| Formula | Space group | Case | Theory | Remark | Result |
|---|---|---|---|---|---|
| aluminium nitride (AlN) | - | Ga_Al–V_Al, charge -3, atom: Ga with 4 N at 1.85 to 2.00 Å, part of the defect | r2SCAN ΔSCF | such values missed their lab check, which had only other elements | Ga 2p BE shift referenced to the gallium-on-aluminum defect with charge 0 -1.69 eV; initial-state contribution to the Ga 2p core-level shift relative to substitutional Ga on the Al site in charge state 0 -1.68 eV; final-state relaxation contribution to the Ga 2p BE shift (reference: Ga on the Al sublattice at charge 0) -0.01 eV |
| a-InGaZnO (In:Ga:Zn = 1:3:6) | - | Ga atom (with a share of the trapped electrons; neighbours O at 1.85, 1.86 and 1.93 Å; nearest metal Ga at 2.37 Å; 2.02 Å from the defect) at an O vacancy (charge 0; the missing O was bonded to 2 Ga and 1 Zn; nearest metals Ga at 1.0 Å, Ga at 2.0 Å, Zn at 2.4 Å, Zn at 3.1 Å and Zn at 3.6 Å) | HSE06 ΔSCF on r2SCAN geometries | not checked against measurements; a learned potential made the glass | Ga 2p binding energy relative to the average for gallium in the defect-free film -0.63 eV |
| Al2O3-covered GaN(0001) | - | Ga atom (bonded to 1 H at 1.65 Å and 3 N at 1.93 to 1.95 Å; bonded to the added H; 0.9 Å into the GaN from the interface at the Ga face (0001) of GaN) at an O vacancy with added H (charge +1; 0.7 Å into the amorphous Al2O3 from the interface at the Ga face (0001) of GaN) in a stack | PBEsol ΔSCF on HSE06 geometries | atoms' shifts narrowly missed their lab check; one small model of the interface; the glass has partly ordered | Ga 2p core-level shift relative to the same atom in the defect-free structure 0.39 eV; Ga 2p binding-energy shift excluding final-state screening, vs. the same atom with no defect 0.67 eV; final-state relaxation contribution to the Ga 2p BE shift vs. the same atom with no defect -0.28 eV |
| a-InGaO (In:Ga = 1:5) | - | Ga atom (neighbours O at 1.85, 1.86 and 1.87 Å; H at 1.55 Å; nearest metal Ga at 3.04 Å; 1.55 Å from the defect) at an O vacancy holding one H (charge +1; as H on metal; the missing O was bonded to 3 Ga; nearest metals Ga at 1.9 Å, Ga at 2.1 Å, Ga at 2.4 Å, Ga at 3.4 Å and Ga at 3.6 Å) | LAK ΔSCF on r2SCAN geometries | not checked against measurements; a learned potential made the glass; includes a lasting rearrangement of the glass; without the cell's charged background, about 0.2 eV higher per unit of positive charge | Ga 2p binding energy relative to the average for gallium in the defect-free film -0.38 eV |
| amorphous In-Ga-Zn oxide (In:Ga:Zn = 1:3:2) | - | Ga atom (neighbours O at 1.90, 1.95, 1.98 and 2.03 Å; H at 1.69 Å; nearest metal Zn at 2.82 Å; 1.69 Å from the defect) at an O vacancy with one H 3.9 Å away (charge -1; as H on metal; the missing O was bonded to 1 Ga and 3 Zn; the metals nearest to the vacant site are Ga at 1.6 Å, Zn at 1.6 Å, Ga at 2.0 Å, Ga at 3.2 Å and Ga at 3.3 Å) | HSE06 ΔSCF on r2SCAN geometries | not checked against measurements; a learned potential made the glass; it may ionize in a larger cell; metals trap two of the electrons, and in HSE06 such forms are almost never as stable as charge +1; without the cell's charged background, about 0.2 eV higher per unit of positive charge | Ga 2p binding energy relative to the average for gallium in the defect-free film 0.00 eV |
| amorphous Ga-Zn oxide (Ga:Zn = 2:1) | - | metal with a share of the trapped electrons at an O vacancy (charge 0) | LAK ΔSCF on r2SCAN geometries | not checked against measurements; a learned potential made the glass; some sites include a lasting rearrangement of the glass | Ga 2p XPS binding-energy shift from the element's average in the defect-free film (mean over 52 Ga-occupied sites) -0.42 eV; lowest Ga 2p binding energy shift among 52 Ga sites with respect to the Ga average in the defect-free film -1.38 eV; XPS binding-energy shift of Ga 2p from the gallium average in the defect-free film (highest value among 52 sites where the probed atom is Ga) 0.14 eV; site-to-site variation (1σ) in the Ga 2p core-level shift across the 52 sites where the atom in question is Ga 0.30 eV; site-averaged Ga 2p CLS in 3-fold oxygen coordination (46 sites, site BE minus mean Ga BE in the defect-free film) -0.40 eV; site-averaged Ga 2p CLS in 4-fold oxygen coordination (6 sites, site BE minus mean Ga BE in the defect-free film) -0.59 eV |
| a-InGaZnO (In:Ga:Zn = 2:3:1) | - | Ga atom (with a share of the trapped electrons; neighbours O at 1.92, 1.92 and 1.93 Å; nearest metal Zn at 2.54 Å; 1.42 Å from the defect) at an O vacancy with one H 2.5 Å away (charge -1; as H on metal; the missing O was bonded to 2 Ga and 1 Zn; the metals nearest to the vacant site are Ga at 1.4 Å, Zn at 1.6 Å, Ga at 2.9 Å, Ga at 3.4 Å and Zn at 3.4 Å) | r2SCAN ΔSCF | not checked against measurements; a learned potential made the glass; metals trap two of the electrons, and in HSE06 such forms are almost never as stable as charge +1; without the cell's charged background, about 0.2 eV higher per unit of positive charge | Ga 2p binding energy relative to the average for gallium in the defect-free film -0.72 eV |
| coherently strained Al0.25Ga0.75N on GaN(0001) | - | Ga atom (bonded to 3 N at 1.96 to 2.06 Å and 1 Ga at 2.76 Å; 2.3 Å from the defect's centre; 0.9 Å into the GaN from the interface at the Ga face (0001) of GaN) at an N vacancy with added F (charge 0; 2.2 Å into the GaN from the interface at the Ga face (0001) of GaN) in a stack | PBEsol ΔSCF on HSE06 geometries | atoms' shifts narrowly missed their lab check; one small model of the interface; the alloy is an ordered stand-in | ΔE_B(Ga 2p) with respect to the mean E_B inside the GaN without the defect -0.25 eV; initial-state contribution to the Ga 2p core-level shift relative to the mean line position inside defect-free GaN 0.12 eV; core-hole relaxation part of the Ga 2p chemical shift with respect to the mean line inside the defect-free GaN -0.37 eV |
| a-InGaZnO (In:Ga:Zn = 1:4:1) | - | nearest metal to an H on metal at interstitial H (charge -1) | r2SCAN ΔSCF | not checked against measurements; a learned potential made the glass; without the cell's charged background, about 0.2 eV higher per unit of positive charge; some sites include a lasting rearrangement of the glass; most sites probably have a lower form | Ga 2p XPS binding-energy shift from the element's average in the defect-free film (mean over 21 Ga-occupied sites) -0.35 eV; lowest Ga 2p binding energy shift among 21 Ga sites with respect to the Ga average in the defect-free film -0.91 eV; XPS binding-energy shift of Ga 2p from the gallium average in the defect-free film (highest value among 21 sites where the probed atom is Ga) 0.17 eV; relative Ga 2p binding energy (Ga mean in the defect-free film set to zero), mean across the 7 sites with 3 O + 1 H coordination -0.24 eV; relative Ga 2p binding energy (Ga mean in the defect-free film set to zero), mean across the 10 sites with 4 O + 1 H coordination -0.38 eV; relative Ga 2p binding energy (Ga mean in the defect-free film set to zero), mean across the 4 sites with 5 O + 1 H coordination -0.44 eV |
| amorphous SiO2 on an amorphous InGaZnO4 substrate | - | Ga atom (bonded to 5 O at 1.80 to 2.19 Å; 4.1 Å from the defect's centre; 0.9 Å into the amorphous InGaZnO4 from the interface) at C on O's site with added H (charge +7; 4.5 Å into the amorphous InGaZnO4 from the interface) in a stack | r2SCAN ΔSCF on HSE06 geometries | atoms' shifts narrowly missed their lab check; one small model of the interface; includes a wider rearrangement of the stack; an unsure alignment; atoms move off their sites | gallium 2p binding energy minus its average over the interior of the amorphous InGaZnO4 lacking the defect 1.62 eV |
| wurtzite GaN | P63mc | Ca on Ga's site next to interstitial Ga, charge +2, atom: Ga with 4 N at 1.85 to 2.10 Å, 1 Ca at 2.51 Å and 3 Ga at 2.57 to 2.67 Å, part of the defect | r2SCAN ΔSCF | such values missed their lab check, which had only other elements | Ga 2p binding energy shift with respect to the pristine bulk 1.71 eV; initial-state Ga 2p binding-energy shift with respect to the pristine crystal 1.88 eV; screening contribution to the Ga 2p binding-energy shift with respect to the pristine crystal -0.17 eV |
| amorphous Ga-Zn oxide (Ga:Zn = 1:1) | - | Ga atom (with a share of the trapped electrons; neighbours O at 1.87, 1.93 and 1.98 Å; nearest metal Ga at 2.47 Å; 1.66 Å from the defect) at an O vacancy holding one H (charge -1; as H on metal; the missing O was bonded to 2 Ga and 2 Zn; nearest metals Ga at 1.1 Å, Ga at 1.7 Å, Zn at 2.3 Å, Zn at 2.4 Å and Zn at 3.5 Å) | LAK ΔSCF on r2SCAN geometries | not checked against measurements; a learned potential made the glass; metals trap two of the electrons; without the cell's charged background, about 0.2 eV higher per unit of positive charge | Ga 2p binding energy relative to the average for gallium in the defect-free film -0.35 eV |
| a-InGaZnO (In:Ga:Zn = 1:2:1) | - | Ga atom (neighbours O at 1.88, 1.88, 1.95, 2.02 and 2.08 Å; nearest metal Ga at 2.78 Å; 3.63 Å from the defect) at an O vacancy (charge +2; the missing O was bonded to 1 In and 3 Ga; nearest metals In at 2.0 Å, Ga at 2.3 Å, Ga at 2.3 Å, Ga at 2.6 Å and Ga at 3.4 Å) | LAK ΔSCF on r2SCAN geometries | not checked against measurements; a learned potential made the glass; includes a lasting rearrangement of the glass; without the cell's charged background, about 0.2 eV higher per unit of positive charge | Ga 2p binding energy relative to the average for gallium in the defect-free film 0.55 eV |
| gallium monoarsenide (GaAs) | - | Mo_Ga, charge -1, atom: Ga with 4 As at 2.45 to 2.46 Å, 4.0 Å from the defect | HSE06 ΔSCF on r2SCAN geometries | such values missed their lab check, which had only other elements; one k-point can split like atoms by about 0.3 eV | Ga 2p binding energy shift with respect to the pristine bulk -0.39 eV |
| amorphous Ga2O3 | - | metal with a share of the trapped electrons at an O vacancy holding one H (charge -1; with two electrons trapped on metals) | r2SCAN ΔSCF | not checked against measurements; a learned potential made the glass; without the cell's charged background, about 0.2 eV higher per unit of positive charge; some sites aren't minima in HSE06; some sites include a lasting rearrangement of the glass | Ga 2p XPS binding-energy shift from the element's average in the defect-free film (mean over 52 Ga-occupied sites) -0.49 eV; lowest Ga 2p binding energy shift among 52 Ga sites with respect to the Ga average in the defect-free film -1.34 eV; XPS binding-energy shift of Ga 2p from the gallium average in the defect-free film (highest value among 52 sites where the probed atom is Ga) -0.02 eV; relative Ga 2p binding energy (Ga mean in the defect-free film set to zero), mean across the 3 sites with 2 O + 1 H coordination -0.27 eV; site-averaged Ga 2p CLS in 3-fold oxygen coordination (37 sites, site BE minus mean Ga BE in the defect-free film) -0.47 eV; relative Ga 2p binding energy (Ga mean in the defect-free film set to zero), mean across the 4 sites with 3 O + 1 H coordination -0.64 eV |
| a-InGaZnO (In:Ga:Zn = 2:1:2) | - | random atom, defect-free | LAK ΔSCF on r2SCAN geometries | not checked against measurements; a learned potential made the glass | Ga 2p XPS binding-energy shift from the element's mean in the defect-free film (14-site average) -0.05 eV; Ga 2p chemical shift with respect to the average Ga 2p binding energy in the defect-free film, lowest of 14 sites -0.37 eV; Ga 2p BE shift vs. the defect-free film's Ga mean (highest of 14 sites) 0.29 eV; Ga 2p binding energy shift scatter (1σ, 14 sites) 0.18 eV; site-averaged Ga 2p CLS in 4-fold oxygen coordination (10 sites, site BE minus mean Ga BE in the defect-free film) -0.02 eV; site-averaged Ga 2p CLS in 5-fold oxygen coordination (4 sites, site BE minus mean Ga BE in the defect-free film) -0.12 eV |
| amorphous Ga-Zn oxide (Ga:Zn = 1:2) | - | Ga atom (with a share of the trapped electrons; neighbours O at 1.90, 1.91 and 1.93 Å; nearest metal Zn at 2.60 Å; 5.35 Å from the defect) at interstitial H (charge -1; as a hydroxyl; nearest metals Zn at 2.5 Å, Zn at 2.6 Å, Ga at 2.7 Å, Zn at 2.7 Å and Ga at 2.7 Å) | LAK ΔSCF on r2SCAN geometries | not checked against measurements; a learned potential made the glass; metals trap two of the electrons, and in HSE06 such forms are almost never as stable as charge +1; includes a lasting rearrangement of the glass; without the cell's charged background, about 0.2 eV higher per unit of positive charge | Ga 2p binding energy relative to the average for gallium in the defect-free film -0.50 eV |
| a-GaZnO (Ga:Zn = 5:1) | - | Ga atom (neighbours O at 1.81, 1.85 and 1.95 Å; H at 1.55 Å; nearest metal Ga at 2.73 Å; 1.55 Å from the defect) at an O vacancy holding one H (charge +1; as H on metal; the missing O was bonded to 3 Ga; nearest metals Ga at 1.6 Å, Ga at 2.0 Å, Ga at 3.0 Å, Ga at 3.1 Å and Zn at 3.3 Å) | LAK ΔSCF on r2SCAN geometries | not checked against measurements; a learned potential made the glass; includes a lasting rearrangement of the glass; without the cell's charged background, about 0.2 eV higher per unit of positive charge | Ga 2p binding energy relative to the average for gallium in the defect-free film -0.09 eV |
| SiO2/GaN (polar faces) | - | Ga atom (bonded to 1 F at 1.78 Å and 3 N at 1.93 to 1.95 Å; bonded to the added F; 0.8 Å into the GaN from the interface at the Ga face (0001) of GaN) at a Ga dangling bond (backed by three N) with added F (charge 0; at the interface at the Ga face (0001) of GaN) in a stack | HSE06 ΔSCF | atoms' shifts narrowly missed their lab check; one small model of the interface | Ga 2p core-level shift relative to the same atom in the defect-free structure 0.46 eV |